Computed values

The etch step (*O)3SiF + CF2(g) → (*O)2SiF-CF2-*O (CF2 inserting into the Si-O back bond) on noncrystalline SiO2 surface with 4.1 OH per 100 Å² (at a site with one Si that starts bonded to F at 1.56, O at 1.61, O at 1.62 and O at 1.63 Å, whose 1.61 Å bond breaks, 1.45 nm² cell) was studied in HSE06-D3(BJ)//r²SCAN+rVV10 (remark: not checked against measurements; one patch of a glass that a learned potential made; one site of one small amorphous model; the surface is metastable, as it has a lower form), where its initial-state adsorption energy Ead (negative for binding) equals -0.37 eV, its ΔE_rxn from isolated reactants to product equals -0.69 eV and its reaction energy E_rxn of product formation at the best site located, referenced to infinitely separated reactants equals -1.84 eV. Within rev-vdW-DF2//r²SCAN+rVV10, the etch step (*Si)2(*SiH)SiH + Br2(g) → (*Si)(*SiH)SiHBr + *SiBr (Br2 breaking the Si-Si back bond) on (2×1) Si(100) with H on every dimer atom, one each (surface unit cell of 1.18 nm²) (remark: not checked against measurements) is found to have a binding energy of the reactant on the surface before reaction (negative if bound) of -0.39 eV, a reaction energy referenced to the separated reactants of -1.05 eV and a reaction energy ΔE = E(product) − E(separated reactants), most favorable site found of -1.21 eV. Within rev-vdW-DF2//r²SCAN+rVV10, the reaction Ge-H* + MoO2Cl2 → Ge-Cl* + MoHO2Cl (ligand's swap with surface hydrogen) on Ge(100)-(2×1), with one H on each dimer atom (1.28 nm² cell) (remark: not checked against measurements) is found to have a pre-reaction adsorption energy, negative when bound of -0.38 eV, a ΔE_rxn from the separated reactants to the separated products of 0.61 eV, a reaction energy excluding product desorption (separated reactants to adsorbed products) of 0.21 eV and an energy needed to release the adsorbed product into the gas phase of 0.40 eV. Within r²SCAN+rVV10, the reaction Si2H6(g) → Si2H5* + H* (dissociative adsorption) at neighbouring atoms of two dimers in one row (bare Ge and bare Ge) on 2×1-reconstructed clean Si(001) (surface cell area 2.36 nm²) (remark: not checked against measurements) is found to have a pre-reaction adsorption energy, negative when bound of -0.62 eV.